DFT results

orthorhombic Ba2BiScTi2O9 (Cmmm, #65) by r2SCAN -> volume 13 Å³/atom
LaPd$_{6}$Ge$_{4}$ (P-6m2) by r2SCAN -> volume 17 Å³/atom
Sc$_{4}$HfRh$_{5}$ (P4/mmm) by r2SCAN -> volume 17 Å³/atom
Y$_{2}$InO$_{4}$Br (Cmcm) by r2SCAN -> volume 17 Å³/atom
LaY$_{3}$Al$_{4}$O$_{12}$ (R32) by r2SCAN -> volume 10 Å³/atom
Ti$_{2}$TaNb (F-43m) by r2SCAN -> volume 18 Å³/atom
SrInSn (P6$_{3}$/mmc) by r2SCAN -> volume 32 Å³/atom
NiRh$_{2}$F$_{11}$ (Iba2) by r2SCAN+U+rVV10 -> volume 14 Å³/atom
PbHgIn$_{2}$I$_{4}$ (C2/m) by r2SCAN+rVV10 -> volume 37 Å³/atom
Rb$_{3}$K$_{2}$As$_{4}$ (C2/m) by r2SCAN+rVV10 -> volume 34 Å³/atom
Zr$_{2}$Cr$_{4}$Ga$_{3}$C$_{3}$ (C2/c) by r2SCAN -> volume 13 Å³/atom
Sc$_{4}$ZrPd$_{5}$ (P4/mmm) by r2SCAN -> volume 18 Å³/atom
Na$_{2}$FePdO$_{4}$ (P2/m) by r2SCAN+U -> volume 11 Å³/atom
Ba$_{2}$RhAg (Amm2) by r2SCAN -> volume 32 Å³/atom
Cs$_{2}$TiF$_{5}$ (Pmmm) by r2SCAN+U -> volume 22 Å³/atom
TiNbPd$_{2}$ (Pmmm) by r2SCAN -> volume 16 Å³/atom